Simulation summary

Crystal & Symmetry & System & Functional & Remark & Result \\
\hline
bare a-Al$_2$O$_3$ & - & surface Al atom (bonded to 3 O, and to C of the adsorbate; level with the adsorbate-free surface's top heavy atom) beside reacted SiMe3(NMe2) (split into C4H12NSi (on Al and O) and CH3 (on Al)), surface coverage 0.90 nm⁻² & r2SCAN ΔSCF on r2SCAN+rVV10 geometries & its lab check passed, but had no case like this; one small patch, and a learned potential made the glass; other products may be lower & core-level Al 2p3/2 binding-energy shift (relative to the substrate's own line) -1.05 eV; initial-state part of the Al 2p3/2 shift (relative to the substrate's own line) -1.19 eV; final-state (screening) part of the Al 2p3/2 shift (relative to the substrate's own line) 0.14 eV \\
the reaction TaCl* → Ta* + Cl* on Si-terminated TaSi2(10-12) precovered with 15.7 Si per nm² & - & 1.53 nm² cell & optB88-vdW//rev-vdW-DF2 & this method puts whole depositions too far uphill; an adsorbed state may be short-lived; the surface itself rearranges; the layer rearranges into a lower form than its reference; the layer has a lower arrangement that the search missed; the layer is metastable & reaction energy (each species adsorbed separately) 0.74 eV \\
monoclinic HfO2 & P21/c & Ti on Hf's site next to interstitial O, charge +1, spin 1/2, about C1 symmetry, nucleus: O with 1 O at 1.36 Å and 3 Hf at 2.17 to 2.75 Å, part of the defect and with the most spin & DD-PBE0 on HSE06 geometries & the sign means little, as η is near 1 & quadrupole coupling eQVzz/h of ¹⁷O 14.2 MHz \\
reaction Ni(iPr-dad)2* → Ni(CH3CH(CH2)NCHCHNCH(CH3)CH3)(iPr-dad)* + H* on Al-terminated NiAl(100) & - & iPr-dad: 1,4-diisopropyl-1,4-diazabutadiene & rev-vdW-DF2 & this method puts whole depositions too far uphill & reaction energy (each species adsorbed separately) -4.15 eV \\
wurtzite AlN & P63mc & As on N's site, net spin 1 μB at charge +1 and 0 μB at charge 0 & DD-r2SCAN & such values missed their lab check & vertical emission energy if radiative (electron capture at charge +1) 4.04 eV; vertical photoionization energy (electron release from charge 0) 5.72 eV; vertical emission energy if radiative (hole capture at charge 0) 0.92 eV; vertical photoionization energy (hole release from charge +1) 2.61 eV \\
bare GaN(10-10) surface & - & ordered monolayer of the carboxylic acid C13H26O2 (R-COOH → RCOO* + H*, R = dodecyl, H* on a surface anion) & BEEF-vdW on rev-vdW-DF2 geometries & this kind of calculation missed its lab check & packing density with the lowest energy per molecule (out of 2.43, 3.04 and 4.06) 3.04 molecules/nm² \\
beta-Ga$_2$O$_3$ & C2/m & Se$_\text{O}$ defect, charge +1, spin 1/2, on the O site with 3 Ga at a mean 1.91 Å, about C1 symmetry, nucleus: Ga with 3 O at 1.81 to 1.83 Å and 1 Se at 2.32 Å, 2.32 Å from the atom with the most spin & HSE06 & this charge is never the stable one & quadrupole coupling eQVzz/h of ⁶⁹Ga 37.4 MHz; field-gradient asymmetry η 0.32; net spin on the atom (in its Voronoi cell) 0.001 electrons; net s spin on the atom (in its PAW sphere) -0.002 electrons; net p spin on the atom (in its PAW sphere) -0.004 electrons; net d spin on the atom (in its PAW sphere) 0.002 electrons \\
cubic CeO$_2$ & - & Sc$_\text{Ce}$ defect, in the q = -1 charge state & r2SCAN & such values missed their lab check & initial-state O 1s binding-energy shift from the perfect crystal (mean over 8 atoms 2.3 Å from the defect's centre) -0.31 eV \\
S-doped GaP (F-43m, 7.7×10²⁰ cm⁻³, 3.12% of P sites substituted) & - & neutral dopants arranged periodically, fixed undoped r2SCAN cell, without spin-orbit interaction & HSE06 on r2SCAN geometries & this method missed its lab check; the sampled k-points may miss some valleys & optical effective mass (undoped host with as many electrons in jellium) 0.418 m_e; unscreened plasma energy (undoped host with as many electrons in jellium) 1.60 eV \\
O vacancy near the interface of monoclinic-phase HfO$_2$(001) on an amorphous SiO$_2$ layer & - & 6.0 Å into the amorphous SiO2 from interface 1, total charge 0, reaction: Si-Si + HCl → Si-Cl + H-Si & r2SCAN+rVV10 & one path at one site in one model; the reactants have a lower arrangement; not checked against measurements & energy of the initial state relative to the neutral site alone and HCl in the gas -0.05 eV \\
rutile TiO$_2$ & - & Al$_\text{Ti}$-Mg$_\text{Ti}$ complex, charge 0, spin 1/2, about C1 symmetry, nucleus: Al with 6 O at 1.77 to 2.04 Å, part of the defect, 2.04 Å from the atom with the most spin & r2SCAN on HSE06 geometries & a lower, rearranged state exists & quadrupole coupling eQVzz/h of ²⁷Al 5.59 MHz; net spin on the atom (in its Voronoi cell) -0.005 electrons \\
a-Ga-Zn-O (cation ratio Ga:Zn = 1:2) & - & O atom (of a hydroxyl; neighbours Ga at 1.88 Å (which has 4 O), Zn at 1.98 Å (4 O), Zn at 2.24 Å (5 O); H at 1.003 Å; 1.0 Å from the defect) at interstitial H (charge +1; as a hydroxyl; nearest metals Ga at 2.4 Å, Zn at 2.5 Å, Zn at 2.5 Å, Zn at 2.6 Å and Zn at 2.8 Å) & LAK with a full core hole on r2SCAN geometries & such values missed their lab check; a learned potential made the glass; includes a lasting rearrangement of the glass & shift of the onset of the O K-edge absorption (relative to the same atom without the defect) 2.03 eV; shift of the centroid of the O K-edge absorption (relative to the same atom without the defect) 1.02 eV \\
interstitially incorporated O close to where an amorphous HfO$_2$ film meets a single layer of WSe$_2$ & - & 0.2 Å into the monolayer WSe2 from interface 1, bonded to 1 Hf + 1 Se at charge 0, bonded to 3 Hf at charge -2 & TASK & one site in one model; one charge is only metastable; the defect moves or rebonds away from this site; not converged with the cell's size; its depth differs with its charge; the same calculation in HSE06 missed its lab check & transition level above valence band of monolayer WSe2 (0/-2) -0.28 eV; transition level above valence band of monolayer WSe2 (-1/-2) -1.88 eV \\
RuAl & Pm-3m & vacancy-assisted hafnium migration, starting from Hf_Ru + V_Ru, lowest-energy pair with Hf moved to the Al site & r2SCAN & this method missed its lab check; an upper bound & activation energy of diffusion at a fixed vacancy concentration 2.15 eV \\
a-In-Ga-O (cation ratio In:Ga = 1:5) & - & Ga atom (bonded to 4 O; to 5 O without the defect; 2.20 Å from the defect) at an O vacancy holding one H (charge -1; as H on metal; the missing O was bonded to 3 Ga; nearest metals Ga at 2.0 Å, Ga at 2.2 Å, Ga at 2.2 Å, Ga at 3.4 Å and In at 3.5 Å) & r2SCAN & such values missed their lab check; a learned potential made the glass; it may ionize in a larger cell; metals trap two of the electrons, and in HSE06 such forms are almost never as stable as charge +1; the sign means little, as η is near 1 & quadrupole coupling C_Q of ⁷¹Ga 21.6 MHz; field-gradient asymmetry η 0.92 \\
reaction Rh(MeCp)(chd)* + O* → Rh(cyclo[C(CH2)CHCHCHCH])(chd)* + OH* on Rh(100) & - & chd: 1,3-cyclohexadiene & RPBE//rev-vdW-DF2 & this method puts whole depositions too far uphill; an adsorbed state has a lower form, perhaps behind a barrier; an adsorbate's ring lies on the surface, and has nearly left its metal & reaction energy (each species adsorbed separately) -2.04 eV \\